crystal	space group	case	functional	RPA-corrected E_f(VX) for the least electronegative element X [eV]
Ti₃Si₂	P4/mbm, No. 127	neutral Ti vacancy	r2SCAN with the RPA's correction	3.49
α-WB	-	neutral W vacancy	r2SCAN with the RPA's correction	1.61